{"formula": "antiparallel bilayer of CdI2-type CaCl2 on InSe in AbbA CbA stacking", "case": "stacking written from the bottom layer up, anion sites capitalized, lattice mismatch fully accommodated by strain", "xc": "r2SCAN+rVV10", "remark": "not checked against measurements", "ΔE vs. AbbA BaC stacking [meV per unit cell]": 6.39, "interlayer gap Δz between the interfacial atomic planes [angstrom]": 3.085, "out-of-plane potential difference (top minus bottom, in vacuum) [mV]": 107.8, "interlayer shear mode (SM) frequency for rigid layers [1/cm]": 17.2, "interlayer breathing mode frequency in the rigid-layer approximation [1/cm]": 31.5, "sheet density of electrons donated by the lower layer to the upper layer [×10¹² cm⁻²]": -2.48}
{"formula": "antiparallel bilayer of SnS2 on GaS midway between AbbA BaC and AbbA CbA stacking", "case": "stacking written from the bottom layer up, anion sites capitalized, lattice mismatch fully accommodated by strain", "xc": "rev-vdW-DF2", "remark": "not checked against measurements; sensitive to the choice of valence shells", "ΔE vs. AbbA BaC stacking [meV per unit cell]": 13.51, "interlayer gap Δz between the interfacial atomic planes [angstrom]": 3.163}
{"formula": "antiparallel bilayer of PtS2 on GaS midway between AbbA BaC and AbbA CbA stacking", "case": "stacking written from the bottom layer up, anion sites capitalized, lattice mismatch fully accommodated by strain", "xc": "r2SCAN+rVV10", "remark": "not checked against measurements", "ΔE vs. AbbA BaC stacking [meV per unit cell]": 14.97, "interlayer gap Δz between the interfacial atomic planes [angstrom]": 3.212, "out-of-plane potential difference (top minus bottom, in vacuum) [mV]": -119.2}
{"formula": "AbbA CbA structure of the antiparallel (AP) bilayer with HfSe2 above GaSe", "case": "stacking written from the bottom layer up, anion sites capitalized, lattice mismatch fully accommodated by strain", "xc": "LDA", "remark": "not checked against measurements", "ΔE vs. AbbA BaC stacking [meV per unit cell]": -24.05, "interlayer gap Δz between the interfacial atomic planes [angstrom]": 2.929, "out-of-plane potential difference (top minus bottom, in vacuum) [mV]": -79.9, "interlayer shear mode (SM) frequency for rigid layers [1/cm]": 16.7, "interlayer breathing mode frequency in the rigid-layer approximation [1/cm]": 28.4}
{"formula": "vdW heterojunction of 1L HfS2 on 1L GaS with antiparallel AbbA-AcB stacking order", "case": "stacking written from the bottom layer up, anion sites capitalized, lattice mismatch fully accommodated by strain", "xc": "r2SCAN+rVV10", "remark": "not checked against measurements", "ΔE vs. AbbA BaC stacking [meV per unit cell]": 58.58, "interlayer gap Δz between the interfacial atomic planes [angstrom]": 3.691, "out-of-plane potential difference (top minus bottom, in vacuum) [mV]": -92.7}